Calculated properties

GGA-PBEsol run on rhombohedral Hg4ZnSe2Te3 in R3m finished: mean atomic volume = 31.0 Å3/atom
PET-OMat-S (machine-learned potential) run on tetragonal Cd8Al in I4/mmm finished: mean atomic volume = 22.3 Å3/atom